First-principles data

Task: estimate the PET-OMat-S (machine-learned potential) result for Ag2Al5Co (space group P-3m1).
Answer: bulk modulus 90 GPa

Task: estimate the DFT (LDA) result for CsHgSbSe3 (space group Cmc21) (-2% biaxial strain in the (100) plane).
Answer: electron band mass 0.19 m0

Task: estimate the DFT (PBEsol) result for an atomically thin sheet of ordered PbS0.5Se0.5 (remark: doubtful).
Answer: ionisation energy 4.41 eV

Q: What does DFT (r2SCAN) give for CHf5MoN5 (space group P3m1) (at 8 GPa)?
A: The average volume per atom is 11.2 Å³/atom.

Task: estimate the DFT (PBEsol) result for CoIrNbRu (space group Pmmm).
Answer: E_f -0.34 eV/atom

Task: estimate the SevenNet-0 (machine-learned potential) result for Co3Fe2Mn2Pt7 (space group P4mm).
Answer: bulk modulus 85 GPa

Q: What does PET-OMat-S+D3(BJ) (machine-learned potential) give for InGa2Sb3 (space group P3m1)?
A: The Voigt–Reuss–Hill shear modulus is 23.13 GPa, the Young's modulus E in the Hill approximation is 59.37 GPa, the elastic constant C11 is 80.54 GPa, the elastic constant C12 is 30.21 GPa, the elastic constant C13 is 25.33 GPa and the elastic constant C33 is 88.76 GPa.

Q: What does PBEsol+D3(BJ) give for CdCl6Mg2 (space group C2/m) (remark: doubtful: it includes the strain energy of another functional's geometry)?
A: The E_f is -1.74 eV/atom.

Task: estimate the DFT (PBE) result for an atomically thin sheet of cerium tritelluride (-1% biaxial strain in its plane).
Answer: largest atomic spin magnetic moment 0.639 Bohr magnetons

Task: estimate the PET-OMat-S (machine-learned potential) result for AuCuGa4 (space group Pmn21).
Answer: average volume per atom 17.3 Å³/atom

Q: What does DFT (PBEsol) give for ordered Ga0.75Al0.25P0.5Sb0.5 (space group Amm2)?
A: The E_f is -0.21 eV/atom.

Task: estimate the DFT (PBE) result for CoGe3Pd2Ti3 (space group Amm2) (+0.5% uniaxial strain along [100]).
Answer: density of states N(E) averaged over approximately E_F ± 0.2 eV 0.785 states/eV per atom, E(ε) − E(0) 0.212 meV atom⁻¹ and uniaxial stress (+ tensile, − compressive) 0.538 GPa